With r2SCAN, we obtain for the (01-12) Ba2CoRhGa6 surface (R-3m, rhombohedral) (top layer half a plane of Ba, then 2 Ga) a surface energy averaged over both terminations of 0.90 J/m2 and a directionally averaged mean tensile surface stress f of 1.6 N/m.

With r2SCAN, we obtain for the (110) AgGaGeO4 surface (I-4, tetragonal) (top layer O, then AgGa and, on the other side, top layer O, then Ge) a surface energy averaged over both terminations of 1.37 J/m2, a filled surface-state level above Ev of 0.50 eV and a directionally averaged mean tensile surface stress f of 0.1 N/m.

With r2SCAN+U, we obtain for the (010) V4OF11 surface (P1, triclinic) (top layer 2 F, then V2F2 and, on the other side, top layer 2 F, then V2OF) a surface energy averaged over both terminations of 0.91 J/m2, a filled surface-state level above Ev of 0.47 eV and a directionally averaged mean tensile surface stress f of 0.1 N/m.

Calculations on the (110) Cu2MnAlSe4 surface (I-4, tetragonal) (top layer CuMnSe2, then CuAlSe2 and, on the other side, top layer CuAlSe2, then CuMnSe2) with r2SCAN yield a surface energy averaged over both terminations of 0.49 J/m2 and a directionally averaged mean tensile surface stress f of 0.2 N/m.